Calculated properties

C at a Σ = 13 (510)[001] symmetric tilt GB in body-centred cubic Mo, solute coverage of one atom per 0.76 nm²; r²SCAN (remark: this method missed its lab check); segregation energy from an interstitial site in bulk Mo (negative if bound) (most stable site): -2.65 eV